We ran PW6B95-D3(BJ)//ωB97X-D3(BJ) on the product complex for the gas-phase silylation reaction RhCl3 + SiHCl3 → Rh(SiCl3)Cl2 + HCl (multiplicity = 1) (remark: not checked against measurements; a ground state's spin is unsure) and found that its ΔH(298 K) relative to separated reactants is -151.7 kJ/mol.
When the reactant complex of the gas-phase abstraction Sn(N(CH3)2)4 + CH3 → Sn(CH3NCH2)(N(CH3)2)3 + CH4 (S = 1/2) is calculated with r2SCAN-D4//ωB97X-D3(BJ) (remark: not checked against measurements), the ΔH(298 K) relative to separated reactants is -5.7 kJ/mol.
We ran r2SCAN-D4//ωB97X-D3(BJ) on the reactant complex (RC) of the protolysis RhCl3(g) + PH3(g) → Rh(PH2)Cl2(g) + HCl(g) (multiplicity = 1) (remark: not checked against measurements; a ground state's spin is unsure) and found that its ΔH(298 K) relative to separated reactants is -188.9 kJ/mol.
When the pre-reaction complex for the gas-phase abstraction reaction RuF5 + CH3 → RuF4 + CH3F (quintet) is calculated with ωB97M-V//ωB97X-D3(BJ) (remark: not checked against measurements), the ΔH(298 K) relative to separated reactants is -94.6 kJ/mol.
When the product complex of the gas-phase ligand exchange Rh(hfac)(CO)2 + Zn(C2H5)2 → Rh(C2H5)(CO)2 + Zn(C2H5)(hfac) (singlet; hfac: hexafluoroacetylacetonate) is calculated with r2SCAN-D4//ωB97X-D3(BJ) (remark: not checked against measurements), the ΔH(298 K) relative to separated reactants is -87.7 kJ/mol.
We ran r2SCAN-D4//ωB97X-D3(BJ) on the post-reaction complex for the gas-phase ligand metathesis ZrF4 + SiH2I2 → ZrF3I + SiH2FI (multiplicity = 1) (remark: not checked against measurements) and found that its ΔH(298 K) relative to separated reactants is -48.4 kJ/mol.
When the product complex of the gas-phase protolysis Ru(CH2CHCH2)2(cod) + HI → Ru(CH2CHCH2)(cod)I + CH3CHCH2 (singlet; cod: 1,5-cyclooctadiene) is calculated with r2SCAN-D4//ωB97X-D3(BJ) (remark: not checked against measurements), the ΔH(298 K) relative to separated reactants is -74.4 kJ/mol.
When an intermediate of the gas-phase ligand exchange Rh(acac)(cod) + AlH(CH3)2 → RhH(cod) + Al(acac)(CH3)2 (singlet, with both the old and the new bonds; acac: acetylacetonate, cod: 1,5-cyclooctadiene) is calculated with PBE0-D3(BJ)//ωB97X-D3(BJ) (remark: not checked against measurements), the ΔH(298 K) relative to separated reactants is -144.7 kJ/mol.